{"compound": "Cu(100) with adsorbed MoCl5 and no other surface species or termination layer", "system": "molecular adsorption, coverage 0.99 nm⁻²", "method": "vdW-DF2", "shortest Cl-Cu bond length between adsorbate and surface [angstrom]": 2.39}